Computed values

With DFT (r2SCAN), we obtain for Fe2Pt8Zn in C2/m, No. 12 a DOS at EF of 0.64 per eV per atom.
With r²SCAN+rVV10, we obtain for Ce2K3PaS6 in C2/m, No. 12 a DOS at EF of 0.54 per eV per atom.
Calculations on BaRhSn2 in Cmcm, No. 63 with DFT (r2SCAN) yield a DOS at EF of 0.43 per eV per atom.
With r²SCAN+U, we obtain for Ac2AgNiO6 in P2_1/c, No. 14 a DOS at EF of 0.15 per eV per atom.